Computed values

Q: What does RPBE on rescaled PBEsol geometries give for the silicon impurity atom on the (110) facet of W (wolfram) (space group Im-3m, cubic) (Si line density of one atom per 8.2 Å of ledge, unreconstructed vicinal (5 4 -1) face with ledges along [1-11] and terraces 11.6 Å across) (remark: the same calculation in r2SCAN+rVV10 missed its lab check)?
A: The binding energy to the step (from its best terrace site to its best step site, positive if it gathers at steps) is 0.39 eV, the change in the step energy per length (on moving the Si from the terrace to the step) is -48 meV/Å, the log10 of the ratio of its best step site's occupancy to its best terrace site's (dilute Boltzmann estimate at 25 °C) is 6.7, the log10 of the ratio of its best step site's occupancy to its best terrace site's (dilute Boltzmann estimate at 200 °C) is 4.2 and the log10 of the ratio of its best step site's occupancy to its best terrace site's (dilute Boltzmann estimate at 400 °C) is 3.0.

Q: What does RPBE on rescaled PBEsol geometries give for the tungsten impurity atom on the (111) facet of Ir (iridium) (space group Fm-3m, cubic) (tungsten coverage of one atom per 8.1 Å of step, on unreconstructed vicinal (332) with terraces of width 12.5 Å and close-packed B steps exposing triangular microfacets) (remark: the same calculation in r2SCAN+rVV10 missed its lab check)?
A: The binding energy to the step (from its best terrace site to its best step site, positive if it gathers at steps) is 0.47 eV, the change in the step energy per length (on moving the W from the terrace to the step) is -57 meV/Å, the log10 of the ratio of its best step site's occupancy to its best terrace site's (dilute Boltzmann estimate at 25 °C) is 8.0, the log10 of the ratio of its best step site's occupancy to its best terrace site's (dilute Boltzmann estimate at 200 °C) is 5.0 and the log10 of the ratio of its best step site's occupancy to its best terrace site's (dilute Boltzmann estimate at 400 °C) is 3.5.

Task: estimate the PBEsol result for the silicon impurity atom on the (111) facet of Co (cobalt metal) (space group Fm-3m, cubic) (silicon coverage of one atom per 7.3 Å of step, on unreconstructed vicinal (332) with terraces of width 11.3 Å and close-packed B steps exposing triangular microfacets) (remark: the same calculation in r2SCAN+rVV10 missed its lab check).
Answer: binding energy to the step (from its best terrace site to its best step site, positive if it gathers at steps) 0.10 eV, change in the step energy per length (on moving the Si from the terrace to the step) -14 meV/Å, log10 of the ratio of its best step site's occupancy to its best terrace site's (dilute Boltzmann estimate at 25 °C) 1.7, log10 of the ratio of its best step site's occupancy to its best terrace site's (dilute Boltzmann estimate at 200 °C) 1.1 and log10 of the ratio of its best step site's occupancy to its best terrace site's (dilute Boltzmann estimate at 400 °C) 0.8

Q: What does RPBE on rescaled PBEsol geometries give for the solute Pb on the (111) surface of Cu (space group Fm-3m) (unreconstructed, with the A step (close-packed, with a square microfacet), on the vicinal (557) surface with terraces 12.4 Å wide, one Pb per 7.6 Å of step) (remark: the same calculation in r2SCAN+rVV10 missed its lab check; sensitive to the k-mesh)?
A: The binding energy to the step (from its best terrace site to its best step site, positive if it gathers at steps) is 0.30 eV, the change in the step energy per length (on moving the Pb from the terrace to the step) is -38 meV/Å, the log10 of the ratio of its best step site's occupancy to its best terrace site's (dilute Boltzmann estimate at 25 °C) is 5.1, the log10 of the ratio of its best step site's occupancy to its best terrace site's (dilute Boltzmann estimate at 200 °C) is 3.2 and the log10 of the ratio of its best step site's occupancy to its best terrace site's (dilute Boltzmann estimate at 400 °C) is 2.2.